First-principles data

| crystal | symmetry | method | distance to the next valence band of its spin [eV] |
|---|---|---|---|
| Na2Ru2O7 | C2/m, monoclinic | DFT (r2SCAN) | 0.00 |
| CsMn2PdBr8 | P-1, triclinic | r2SCAN+U+rVV10 | 0.07 |
| chromic sulphate | R-3, rhombohedral | r2SCAN+U | 0.04 |
| Li3NiCoMnO6 | C2, monoclinic | r2SCAN+U | 0.06 |